At the r2SCAN+rVV10 level, GdIn16CrAs6Se36 (P1) shows a shear modulus μ of 12 GPa and a tensile modulus of 31 GPa. At the r²SCAN level, CoPt7 (Fm-3m) shows a calculated density of 19.78 g/cm^3, an energy above the convex hull of competing phases of 3 meV per atom, a cohesive energy per atom of 5.64 eV/atom and a total DOS at the Fermi energy of 0.94 per eV per atom. At the r²SCAN level, orthorhombic AsInSeZn (Pmn2_1, No. 31) shows a magnetic moment per atom of 0.00 μ_B/atom. At the r²SCAN level, a (110)-oriented monoclinic Pd5Tl3 surface (C2/c, No. 15) shows a work function of 4.18 eV. According to r2SCAN+rVV10, monoclinic AcSe2 (P2_1/c, No. 14) has a bulk modulus of 64 GPa. According to a search for hops corrected in HSE06 (with a learned potential, which alone relaxed some or all structures), orthorhombic Ge3Mg3O12V2 (I2_12_12_1, No. 24) (ion: Cu, by: interstitial, directions: 1) has an Em (Cu_i, lowest-barrier path, HSE06) of 3.17 eV. At the r²SCAN level, cubic B14BeF4Mg6O26 (F23, No. 196) shows a ΔEf of -2.80 eV/atom. At the MS2 level, rhombohedral Ca4O12Sn3Ti (R-3, No. 148) shows a cell volume per atom of 13.2 Å³/atom. At the r2SCAN+rVV10 level, monoclinic As15Cd8Sb (C2, No. 5) (spin polarization neglected) shows a ΔEf of -0.12 eV/atom. At the r²SCAN level, tetragonal F2La2O4TeY2 (I4/mmm, No. 139) shows a calculated density of 5.96 g/cm^3, an energy above the convex hull of competing phases of 43 meV per atom and a cohesive energy per atom of 6.62 eV/atom. At the HSE06 level, HfTaN3 (R3c) shows a calculated minimum direct energy gap of 2.78 eV. At the r²SCAN level, the (100) surface of Ta6S (C2/c) shows a work function of 3.82 eV.